Calculated properties

Within DFT-PBEsol, KMnTe2 in I-4m2 is found to have a mean density of states in a window of roughly ±0.2 eV centred on E_F of 0.387 states/eV per atom, a Fermi-surface average of v_F of 4.182 10⁵ m/s, a spin polarisation of the electronic states near the Fermi level of 99.92 % and a largest on-site spin moment of 3.817 μB.
CaY2As2 in P4/mbm was studied in HLE17, where its mean density of states in a window of roughly ±0.2 eV centred on E_F equals 0.307 states/eV per atom.
RuNi2Cu in P-6m2 was studied in DFT (LDA), where its mean density of states in a window of roughly ±0.2 eV centred on E_F equals 1.035 states/eV per atom and its Fermi-surface average of v_F equals 3.289 10⁵ m/s.
MoPtNi2 in I-4m2 was studied in DFT-PBEsol, where its mean density of states in a window of roughly ±0.2 eV centred on E_F equals 0.784 states/eV per atom, its Fermi-surface average of v_F equals 3.036 10⁵ m/s, its isotropic shear modulus μ (Hill approximation) equals 108.7 GPa, its isotropic Young's modulus in the Voigt–Reuss–Hill (VRH) scheme equals 288.2 GPa, its single-crystal elastic constant C11 equals 349.1 GPa and its single-crystal elastic constant C12 equals 245.6 GPa.
Within HSE03, the (11-20) facet of ScNbC2 in P6_3/mmc (4.8 Å thick) is found to have a mean density of states in a window of roughly ±0.2 eV centred on E_F of 0.389 states/eV per atom.
Zr2NbAu in P4/mmm was studied in DFT (LDA), where its mean density of states in a window of roughly ±0.2 eV centred on E_F equals 1.011 states/eV per atom and its Fermi-surface average of v_F equals 3.699 10⁵ m/s.
Within DFT-PBEsol, the (110) surface of Hf5Ru4Co in P4/mmm (6.8 Å film) is found to have a mean density of states in a window of roughly ±0.2 eV centred on E_F of 0.695 states/eV per atom.
Within r2SCAN+rVV10, the (11-20) facet of FePt2Ni2 in R3m (5.3 Å thick) is found to have a mean density of states in a window of roughly ±0.2 eV centred on E_F of 0.742 states/eV per atom, a spin polarisation of the electronic states near the Fermi level of -50.70 % and a largest on-site spin moment of 3.270 μB.
The (11-20) facet of Nb2GaN in P6_3/mmc (7.8 Å thick) was studied in optPBE-vdW, where its mean density of states in a window of roughly ±0.2 eV centred on E_F equals 0.677 states/eV per atom.
Within DFT (LDA), the (110) facet of TiNbVIr in F-43m (10.9 Å thick) is found to have a mean density of states in a window of roughly ±0.2 eV centred on E_F of 0.962 states/eV per atom.
Within AM05, the (0001) facet of Ta2Mo3 in R-3m (18.5 Å thick) is found to have a mean density of states in a window of roughly ±0.2 eV centred on E_F of 0.718 states/eV per atom.
Within HSEsol, a (110) thin film of GdPtSi (ca. 7 Å thick) is found to have a mean density of states in a window of roughly ±0.2 eV centred on E_F of 0.424 states/eV per atom, a spin polarisation of the electronic states near the Fermi level of 13.60 % and a largest on-site spin moment of 7.150 μB.
Within DFT (r2SCAN), the (100) facet of LaBi3 in I4/mmm (7.1 Å thick) (remark: doubtful) is found to have a mean density of states in a window of roughly ±0.2 eV centred on E_F of 0.572 states/eV per atom.
The (10-10) facet of D019 Ni3Sn (13.6 Å thick) was studied in DFT (r2SCAN), where its mean density of states in a window of roughly ±0.2 eV centred on E_F equals 0.868 states/eV per atom.
Within r2SCAN+SOC, the (110) facet of NbPt2 in Immm (9.1 Å thick) is found to have a mean density of states in a window of roughly ±0.2 eV centred on E_F of 0.574 states/eV per atom.
Within DFT (r2SCAN), the (110) facet of FeRhCoGa in F-43m (8.2 Å thick) is found to have a mean density of states in a window of roughly ±0.2 eV centred on E_F of 0.422 states/eV per atom, a spin polarisation of the electronic states near the Fermi level of -7.44 % and a largest on-site spin moment of 3.300 μB.
The (110) surface of Pt2ZnSi2 in C2/m (8.2 Å film) was studied in optB88-vdW, where its mean density of states in a window of roughly ±0.2 eV centred on E_F equals 0.270 states/eV per atom.
Within DFT (r2SCAN), the (0001) facet of Au in R-3m (4.8 Å thick) is found to have a mean density of states in a window of roughly ±0.2 eV centred on E_F of 0.282 states/eV per atom.
Within rMS-RPBEl, a (111) thin film of Mn3Sb (~9 Å thick, outermost Mn replaced by Ni) is found to have a mean density of states in a window of roughly ±0.2 eV centred on E_F of 0.881 states/eV per atom, a spin polarisation of the electronic states near the Fermi level of -32.61 % and a largest on-site spin moment of 2.533 μB.
Within hybrid DFT (HSE06), the (11-20) surface of ZrCuGa in P-6m2 (8.3 Å film) (remark: doubtful: the cells may differ in a second way, such as a distortion that only some of them made, so their differences needn't come from the stated change) is found to have a mean density of states in a window of roughly ±0.2 eV centred on E_F of 0.634 states/eV per atom.
Within r2SCAN+D3(BJ)-ATM, the (11-20) surface of YScCu2Ga2 in P-3m1 (4.2 Å film) is found to have a mean density of states in a window of roughly ±0.2 eV centred on E_F of 0.885 states/eV per atom.
Within DFT-PBEsol, a (11-20) thin film of Pt7Ni2 (~7 Å slab cut parallel to the {211} planes of the cubic parent structure) is found to have a mean density of states in a window of roughly ±0.2 eV centred on E_F of 1.768 states/eV per atom, a spin polarisation of the electronic states near the Fermi level of -31.23 % and a largest on-site spin moment of 0.864 μB.
The (100) facet of Pd3In in Pmmn (9.2 Å thick) was studied in DFT-PBEsol, where its mean density of states in a window of roughly ±0.2 eV centred on E_F equals 0.522 states/eV per atom.
Within hybrid DFT (HSE06), a (10-10) film of Y3Ni2CuAl3 (about 12 Å thick (on the ordered crystal's own axes), with La for the outermost Y) is found to have a mean density of states in a window of roughly ±0.2 eV centred on E_F of 0.579 states/eV per atom.